Compound  Symmetry  Functional  Result
BaSrHg2O4  No. 160  HSEsol  theoretical band gap 4.03 eV
Hf3Ni4Os3B2  No. 160  r2SCAN  net moment 0.00 μB/atom
CsCuHg2Te3  No. 131  r²SCAN+rVV10  energy of formation -0.40 eV/atom
La2Mn2O5  No. 63  r²SCAN+U  theoretical least direct gap 2.66 eV